Computed values

rhodium copper zinc germanide (Rh₂Cu₂Zn₂Ge) (space group I4/mmm)
functional: RPBE
DFT (RPBE) adsorption energy for H*: -0.25 eV

La17Se24 (space group I-4), (001) surface
functional: RPBE
DFT (RPBE) adsorption energy for H*: -0.06 eV
DFT (RPBE) adsorption energy for N*: 0.03 eV
RPBE adsorption energy difference E_ads(H) − E_ads(N): -0.09 eV

U-Pt-Au compound UPt₄Au (space group F4̄3m), (111)-oriented surface
functional: RPBE
DFT (RPBE) adsorption energy for H*: -0.57 eV
DFT (RPBE) adsorption energy for S*: -1.53 eV
RPBE adsorption energy difference E_ads(H) − E_ads(S): 0.97 eV

Ti-Ag-Ga-Al compound Ti₄AgGa₇Al₄ (space group P4̄2m), (101)-oriented surface
functional: RPBE
DFT (RPBE) adsorption energy for H*: -0.39 eV